First-principles data

- an extra F atom in amorphous Ta75Si25, in one cell, at the highest saddle of the easiest endless path, with nearby atoms Ta 2.08, Ta 2.11, Ta 2.16, Ta 2.63 Å away: r2SCAN (remark: a learned potential made the glass) lowest of three F normal-mode frequencies (imaginary), host fixed 169 cm⁻¹, F vibrational frequency (host atoms fixed, middle of three modes) 342 cm⁻¹, highest of the three local vibrational mode (LVM) frequencies of F in the frozen host 527 cm⁻¹